{"formula": "Mn2CoNi", "sg": "P4/mmm", "case": "(110) surface, 6.1 Å film", "xc": "GGA-PBEsol", "mean distance to the nearest neighbour [Å]": 2.397, "distance between the film's outermost nuclei [Å]": 4.084, "shortest distance between two atoms [Å]": 2.318}
{"formula": "potassium manganese selenide (K6MnSe4)", "sg": "P63mc", "xc": "GGA-PBE", "largest spin moment on one atom [μB]": 4.757}
{"formula": "hafnium molybdenum silicide (HfMo2Si6)", "sg": "C222", "xc": "rev-vdW-DF2", "density of states within about 0.2 eV of the Fermi level [states/eV per atom]": 0.253}
{"formula": "zinc-blende indium(III) phosphide(110) slab", "case": "10.4 Å slab", "xc": "HSE06@PBE", "ionization potential [eV]": 5.57, "experiment": "ionisation energy = 5.69 eV (zincblende, (110) face, 300 K, photoemission)"}
{"formula": "3R-MoS2", "sg": "R3m", "case": "sheet, 2 layers", "xc": "PBE+D3(BJ)", "mean distance to the nearest neighbour [Å]": 2.400, "height between the outermost atoms [Å]": 9.152, "mean spacing of the layers [Å]": 6.020}
{"formula": "barium calcium titanium oxide (BaCaTi2O6)", "sg": "P4mm", "case": "neutral V_Ti center (5-fold site), supercell size: 30 atoms", "xc": "GGA-PBE", "largest shift of a host atom [Å]": 0.673}
{"formula": "potassium silver oxide (KAgO)", "sg": "I4/mmm", "case": "Mn_Ag center, 1 out of 12", "xc": "GGA-PBEsol", "remark": "doubtful", "largest spin moment on one atom [μB]": 3.121}
{"formula": "MgZnSe2", "sg": "P3m1", "case": "(11-20) surface, 8.3 Å film", "xc": "PBE+D3(BJ)", "calculated smallest direct gap [eV]": 2.679}
{"formula": "ordered Ge0.4Si0.6", "sg": "Cm", "xc": "GGA-PBEsol", "calculated widest gap near the Fermi level [eV]": 0.517, "calculated gap between filled and empty levels [eV]": 0.517}
{"formula": "Ba2Pd4BiAs3", "sg": "I4mm", "xc": "r²SCAN", "volume [Å³/atom]": 23.8}
{"formula": "titanium tin selenide (TiSn2Se6)", "sg": "C2/m", "case": "2D sheet, 2L", "xc": "PBE+D3(BJ)", "mean distance to the nearest neighbour [Å]": 2.632, "height between the outermost atoms [Å]": 9.361, "mean spacing of the layers [Å]": 5.983}
{"formula": "Zr3S2Se4", "sg": "R3", "case": "As_S center (site 2 of 2), 1 out of 8", "xc": "PET-MAD-S 1.6+D3(BJ) (machine-learned potential)", "substitution energy [eV]": 2.48}
{"formula": "zircon-type lutetium orthovanadate", "sg": "I41/amd", "xc": "GGA-PBE", "formation energy [eV/atom]": -2.99}
{"formula": "protactinium diantimonide", "sg": "P4/nmm", "xc": "MACE-MPA-0 (machine-learned potential)", "elastic constant C44 [GPa]": 32.59, "Poisson's ratio (Hill average)": 0.296, "longitudinal speed of sound in a polycrystal [km/s]": 3.715, "transverse speed of sound in a polycrystal [km/s]": 1.999, "elastic Debye temperature [K]": 220.7}
{"formula": "SnSi2Ge3", "sg": "Imm2", "case": "neutral V_Ge center (next to 2 Ge and 2 Si), supercell size: 30 atoms", "xc": "GGA-PBE", "mean outward shift of the defect site's first shell of neighbours [Å]": -0.289, "largest shift of a host atom [Å]": 0.468}
{"formula": "zirconium molybdenum telluride (ZrMoTe8)", "sg": "P422", "case": "(100) face, 12.9 Å slab", "xc": "GGA-PBE", "remark": "doubtful: it includes the strain energy of another functional's geometry", "surface energy [J/m2]": 0.14}
{"formula": "erniggliite (Tl2As2SnS6)", "case": "Cd_As center, 1 out of 6", "xc": "r²SCAN", "lattice constant a [Å]": 6.710, "lattice constant c [Å]": 7.363, "mean distance from the doped site to its 3 nearest neighbours [Å]": 2.535, "change in volume per atom [%]": 0.746}
{"formula": "3C-silicon carbide(110) slab", "sg": "F-43m", "case": "4.6-Å-thick slab passivated with hydrogen", "xc": "LDA", "ionization potential [eV]": 5.41}
{"formula": "wurtzite SnC", "sg": "P63mc", "xc": "GGA-PBE", "volume [Å³/atom]": 16.4}
{"formula": "titanium tantalum sulfide (TiTaS2)", "sg": "Imm2", "xc": "GGA-PBE", "volume [Å³/atom]": 15.2}
{"formula": "GaAl4P2Sb3(11-20) slab", "sg": "R3m", "case": "6.2 Å slab", "xc": "SevenNet-l3i5 (machine-learned potential)", "surface energy [J/m2]": 0.53}
{"formula": "ordered GeAs0.5P0.5", "sg": "Cm", "xc": "PBE+D3(BJ)", "calculated band gap [eV]": 0.29}
{"formula": "CoNiAg2Cu4", "sg": "Pm", "xc": "r²SCAN", "volume [Å³/atom]": 12.9}
{"formula": "BiSbSe2Te", "case": "sheet", "xc": "MACE-MPA-0 (machine-learned potential)", "formation energy [eV/atom]": -0.28}
{"formula": "ordered Ga0.5Al0.5N(11-20) slab", "sg": "R3m", "case": "7.9 Å slab", "xc": "HSE06@PBE", "calculated band gap [eV]": 3.05}
{"formula": "PdSeS", "sg": "P21/c", "case": "neutral V_Pd center (site 2 of 2), vs. pure elements, 24 atoms/cell", "xc": "rev-vdW-DF2", "formation energy [eV]": 1.31}
{"formula": "HfZr2GeO8", "sg": "Pmmm", "xc": "MACE-MPA-0 (machine-learned potential)", "formation energy [eV/atom]": -3.05}
{"formula": "W2Se3Te", "sg": "C2/m", "xc": "PET-MAD-S 1.6+D3(BJ) (machine-learned potential)", "formation energy [eV/atom]": -0.48}
{"formula": "TiNbAl6", "sg": "Cmmm", "case": "neutral Nb-on-Ti antisite, 48-atom cell", "xc": "r²SCAN", "density of states within about 0.4 eV of the Fermi level [states/eV per atom]": 0.286}
{"formula": "Ru5CuAl6", "sg": "Cmmm", "xc": "GGA-PBEsol", "lattice constant a [Å]": 5.953, "lattice constant b [Å]": 17.70, "lattice constant c [Å]": 3.002}
{"formula": "cobalt titanium tin oxide (Co2TiSnO6)", "sg": "R3", "xc": "MACE-MPA-0 (machine-learned potential)", "bulk modulus [GPa]": 164}
{"formula": "antimony arsenide(11-20) slab", "sg": "R3m", "case": "10.1 Å slab", "xc": "r²SCAN", "electron affinity [eV]": 4.58}